Calculated properties

compound & case & theory & remark & longitudinal sound velocity v_33^D [km s⁻¹] \\
\hline
wurtzite Al₀.₇₅Sc₀.₂₅N:Ca (6.25% of cation sites) with compensating N vacancies (2.08% of N sites) & fully relaxed, single Al₃₃Sc₁₂Ca₃N₄₇ SQS & LDA & - & 8.69 \\
wurtzite AlN with Zn on 4.17% of the cation sites and Sn on 4.17% of the cation sites & stress-free, one quasi-random Al44Zn2Sn2N48 cell & r2SCAN & - & 10.48 \\
wurtzite GaN with La on 16.7% of the cation sites & (0001) film at +3% biaxial strain, one quasi-random Ga40La8N48 cell & LDA & not checked against measurements & 6.68 \\
AlN (wurtzite), Mg content 25% and Ta content 12.5% of cation sites & (0001) thin film under +2% biaxial strain, one quasirandom Al₃₀Mg₁₂Ta₆N₄₈ supercell & PBEsol & not checked against measurements & 7.20 \\
wurtzite polymorph of Zn₀.₆₇Mg₀.₃₃O with S substituting for 2.08 of every 100 anions & fully relaxed, single Zn₃₂Mg₁₆O₄₇S SQS & PBEsol & not checked against measurements & 6.66 \\
Sc-doped wurtzite AlN with Sc on 12.5% of cation sites & fully relaxed, single Al₄₂Sc₆N₄₈ SQS & r2SCAN+rVV10 & - & 10.19 \\
zirconium-doped wurtzite Zn₀.₆₇Mg₀.₃₃O (2.08% of the cation sites) with 2.08% compensating cation vacancies & fully relaxed, single Zn₃₀Mg₁₆ZrO₄₈ SQS & r2SCAN+rVV10 & not checked against measurements & 6.11 \\
AlN (wurtzite), Li content 16.7% and P content 16.7% of cation sites & fully relaxed, single Al₃₂Li₈P₈N₄₈ SQS & HSE06 & - & 9.48 \\
wurtzite polymorph of Al₀.₇₅Sc₀.₂₅N with As substituting for 8.33 of every 100 anions & fully relaxed, single Al₃₆Sc₁₂N₄₄As₄ SQS & HSE06 & - & 8.95 \\
GaN (wurtzite), Zn content 4.17% and Ta content 2.08% of cation sites & fully relaxed, single Ga₄₅Zn₂TaN₄₈ SQS & LDA & not checked against measurements & 7.87 \\
AlN (wurtzite), Mg content 6.25% and W content 2.08% of cation sites & fully relaxed, single Al₄₄Mg₃WN₄₈ SQS & PBEsol & - & 9.95 \\
wurtzite GaN with Y on 33.3% of the cation sites & (0001) film at -3% biaxial strain, one quasi-random Ga32Y16N48 cell & PBEsol & not checked against measurements & 6.69 \\
B-doped wurtzite GaN with B on 16.7% of cation sites & (0001) thin film under -3% biaxial strain, one quasirandom Ga₄₀B₈N₄₈ supercell & PBEsol & not checked against measurements & 8.45 \\
AlN (wurtzite), Ca content 16.7% and Ti content 16.7% of cation sites & (0001) thin film under 0% biaxial strain, one quasirandom Al₃₂Ca₈Ti₈N₄₈ supercell & PBEsol & not checked against measurements & 8.57 \\
wurtzite Al₀.₆₇Sc₀.₃₃N carrying Be on the cation sublattice at 8.33% site occupancy and O on the anion sublattice at 8.33% site occupancy & fully relaxed, single Al₂₈Sc₁₆Be₄N₄₄O₄ SQS & LDA & - & 7.87 \\
wurtzite AlN with Gd on 33.3% of the cation sites & stress-free, one quasi-random Al32Gd16N48 cell & LDA & - & 6.82 \\
wurtzite Al₀.₇₅Sc₀.₂₅N with charge-compensating vacancies on 4.17% of cation sites and 4.17% of N sites & fully relaxed, single Al₃₄Sc₁₂N₄₆ SQS & r2SCAN+rVV10 & - & 8.54 \\
Ga-doped wurtzite Al₀.₆₇Sc₀.₃₃N with Ga on 8.33% of cation sites & (0001) thin film under 0% biaxial strain, one quasirandom Al₂₈Sc₁₆Ga₄N₄₈ supercell & r2SCAN+rVV10 & not checked against measurements & 8.53 \\
GaN (wurtzite), Mg content 25% and Si content 25% of cation sites & fully relaxed, single Ga₂₄Mg₁₂Si₁₂N₄₈ SQS & HSE06 & not checked against measurements & 8.79 \\
hafnium-doped wurtzite GaN (6.25% of the cation sites) with 2.08% compensating cation vacancies & fully relaxed, single Ga₄₄Hf₃N₄₈ SQS & r2SCAN & not checked against measurements & 7.47 \\
hafnium-doped wurtzite AlN (6.25% of the cation sites) with 2.08% compensating cation vacancies & fully relaxed, single Al₄₄Hf₃N₄₈ SQS & LDA & - & 9.38 \\
In-doped wurtzite AlN with In on 4.17% of cation sites & fully relaxed, single Al₄₆In₂N₄₈ SQS & HSE06 & - & 10.71 \\
AlN (wurtzite), Mg content 25% and Ge content 25% of cation sites & fully relaxed, single Al₂₄Mg₁₂Ge₁₂N₄₈ SQS & r2SCAN & - & 9.42 \\
wurtzite GaN with Mg on 16.7% of the cation sites and Zr on 16.7% of the cation sites & (0001) film at 0% biaxial strain, one quasi-random Ga32Mg8Zr8N48 cell & LDA & not checked against measurements & 6.99 \\